Computed values

Formula & Space group & Theory & Remark & Result \\
\hline
Gd2Mo3O12 & C2/c & r2SCAN+U & - & formation energy -2.60 eV/atom \\
titanium vanadium carbide TiV$_2$C$_2$ & No. 166 & DFT (r2SCAN) & - & density 5.46 g/cm³; energy above competing phases 8 meV/atom; cohesive energy 6.59 eV/atom; states at Fermi level 0.29 per eV per atom \\
MgZnSe2 & P-4m2 & r2SCAN+rVV10 & - & density 4.25 g/cm³; energy above competing phases 27 meV/atom; cohesive energy 3.34 eV/atom \\
HfNi2Al5 & I4/mmm & the Boltzmann equation for a metal (on r2SCAN's electron-phonon coupling, with PBEsol's spin-orbit correction) & - & mean free path of electrons at 300 K in r2SCAN, with any correction for spin-orbit coupling 13.9 nm; phonon-limited resistivity at 300 K in r2SCAN, with any correction for spin-orbit coupling 13.15 μΩ cm; resistivity at 300 K of a square wire 8 nm wide in r2SCAN, with any correction for spin-orbit coupling 25.0 μΩ cm; Drude lifetime of the electrons at 300 K 20.4 fs; ratio of the highest to the lowest resistivity by direction in r2SCAN, with any correction for spin-orbit coupling 2.43; phonon-limited resistivity at 300 K along the best direction in r2SCAN, with any correction for spin-orbit coupling 10.57 μΩ cm \\
CaPtF$_6$ (calcium hexafluoroplatinate) & No. 148 & optB86b-vdW & - & formation energy -2.46 eV/atom \\
magnesium tantalum nitride Mg$_5$Ta$_3$N$_8$ & No. 166 & r2SCAN, for the best-conducting or the mean polarisation & - & energy of the lowest plasmon for the best-conducting or the mean polarisation 1.27 eV \\
Ca2AlGe & Amm2 & DFT (r2SCAN) & - & formation energy -0.57 eV/atom \\
ZnAlAsS & No. 160 & PBEsol, with HSE06's band energies & - & weighted electron mobility, the mobility times the density-of-states mass to the power 3/2 53 cm²/(V s); electron mobility along c, where the crystal is tetragonal, trigonal or hexagonal 650 cm²/(V s) \\
Cu$_2$TeS$_2$ & No. 12 & r2SCAN+rVV10 & - & formation energy 0.00 eV/atom \\
Lu$_3$CuGeSe$_7$ & No. 173 & r2SCAN+rVV10 & - & theoretical band gap 1.33 eV \\
barium zirconium oxide Ba$_2$Zr$_7$O$_{16}$ & No. 148 & DD-r2SCANH with spin-orbit coupling & - & excess of the least direct gap over the band gap by DD-r2SCANH 0.23 eV \\
calcium lanthanum nitride Ca$_2$LaN & No. 129 & DFT (r2SCAN) & the magnetic order is undecided & magnetic moment 0.13 μB/atom \\